orthorhombic SrCaAuSi3 (space group Fmmm), Ag_Au, 1 in every 4 substituted | HISS | density of states within about 0.4 eV of the Fermi level: 0.126 states/eV per atom
trigonal Ca2Pd6Sn (space group P-3m1) | DFT (r2SCAN) | lattice constant a: 5.724 Å | lattice constant c: 6.010 Å | density: 8.154 g/cm³ | mean distance to the nearest neighbour: 2.683 Å | shortest distance between two atoms: 2.592 Å
nickel disulphide (NiS2), Ir_Ni in a sheet, 1 in every 8 substituted | DFT (PBEsol) | work function: 5.32 eV
φ-AgIn2, Ti_In, 1 in every 16 substituted | MS0 (remark: doubtful: it includes the strain energy of another functional's geometry) | substitution energy: 0.32 eV
(100) monoclinic TlCuBiCl6 surface (space group C2), 3.5 Å thin film | r²SCAN+rVV10 | ionization potential: 6.85 eV
cristobalite-like germanium(IV) selenide (space group I-42d), Zn_Ge, 25% Zn substitution | DD-RSH-CAM | computed widest gap near the Fermi level: 1.702 eV | computed gap between filled and empty levels: 1.702 eV [measured: undoped GeSe2 (amorphous): optical gap 2.2 eV (optical absorption)]
monoclinic TiAl5 (space group C2/m), Ge_Al (site 1 of 3), 1 in every 30 substituted | DFT (r2SCAN) | substitution energy: 0.26 eV
cubic PuRh3 (space group Pm-3m) | HSE03 | density of states within about 0.2 eV of the Fermi level: 1.798 states/eV per atom | mean Fermi velocity: 2.701 10⁵ m/s
Cu2GaAlO4 (space group Pmma), neutral Ga vacancy, 32-atom cell | DFT (PBEsol) | net spin moment of the cell: 3 μB | largest spin moment on one atom: 0.260 μB
H2CdO2 (space group Cm), Ag substituting for Cd, 1 in 6 | PBE0 | computed gap between filled and empty levels: 2.956 eV | net spin moment of the cell: 1 μB | largest spin moment on one atom: 0.544 μB
orthorhombic La4PdAg3 (space group Pmm2), neutral V_Ag (site 1 of 3), 32-atom supercell, elemental reference states | DFT (PBEsol) | defect formation energy: 0.93 eV
monoclinic Hf2Ti2Ni4Si3Ge (space group Cm) | DFT (r2SCAN) | energy of formation: -0.81 eV per atom
tetragonal Mg2WPd9 (space group P4/mmm) | hybrid DFT (HSE06) | density of states within about 0.4 eV of the Fermi level: 0.367 states/eV per atom
In2S2Se, two-dimensional crystal | LAK | electron affinity: 5.74 eV
hexagonal LiBaAs (space group P-6m2), Y_Ba, 1 in every 8 substituted | DFT (r2SCAN) | substitution energy: 0.87 eV
AuAgCuIn (space group P3m1), (11-20) surface, 4.5 Å film | hybrid DFT (HSE06) | computed band gap: 0.00 eV